DFT-r2SCAN gives an O atom (bonded to 3 In; 2.72 Å from the defect) at interstitial H (charge +1; as a hydroxyl; nearest metals Ga at 2.4 Å, In at 2.7 Å, Ga at 3.0 Å, Ga at 3.0 Å and In at 3.1 Å) in amorphous In-Ga oxide (In:Ga = 1:1) (remark: not checked against measurements; a learned potential made the glass; without the cell's charged background, about 0.2 eV higher per unit of positive charge; with the core hole its sign may differ) an initial-state contribution to the O 1s binding energy shift from the average over O atoms in the defect-free film of -0.51 eV and an O 1s binding energy shift in the initial-state approximation, relative to the same atom without the defect of -0.14 eV.